Computed values

TASK gives MgCr2SnO6 (No. 146) (in the MnCr2SnO6 lattice) a magnetic moment of 0.60 μB per atom. DFT-PBEsol gives LuGeNO2 (No. 74) (remark: without LO-TO splitting) a top zone-centre optical mode of 754 cm⁻¹. DFT-r2SCAN gives KScPo2 (P63/mmc) an ε(0) of 16.3. DFT-HSE06 predicts that KInSTe (No. 9) (in the AgInSTe lattice) has a lowest zone-center optical phonon frequency (negative if imaginary) of 47.79 cm⁻¹.